Calculated properties

CdPbSTe [R3m] by DFT-PBE → electron effective mass 0.17 mₑ
Bi2Sb2S3Te2Se, two-dimensional crystal by DFT-PBEsol → electron effective mass 0.16 mₑ
SiC3 [Imm2], +2% uniaxial strain along [100] by DFT-PBEsol → electron effective mass 0.41 mₑ
AlBN2 [Pmm2], external pressure of 6 GPa by r2SCAN+rVV10 → electron effective mass 0.61 mₑ
K2SbNbO6 [Pmm2], -3% (100) biaxial strain, out-of-plane dimension fixed by DFT (LDA) → electron effective mass 0.25 mₑ
CaPbSn2O6 [P4/mmm] by DFT-PBE → electron effective mass 0.22 mₑ
m-lithium zirconate, (001)-plane biaxial strain: +0.5% by RPBE → electron effective mass 0.78 mₑ
GeP, sheet, +1% biaxial strain in its plane by GLLB-SC → electron effective mass 0.27 mₑ
In3Ga5N8 [Pm] by PW91 → electron effective mass 0.08 mₑ
Na3CuI4 [R-3m] by DFT-PBE → electron effective mass 0.26 mₑ
GeSiO4 [Imm2] by DFT-PBEsol → electron effective mass 0.62 mₑ
SiO2 [Ima2], +2% biaxial strain in the (001) plane by DFT-PBEsol → electron effective mass 0.61 mₑ; vs experimental value: SiO2 (amorphous): electron mass 0.5 m_e (film, tunnelling effective mass, thermally grown thin oxide, Fowler-Nordheim tunnelling)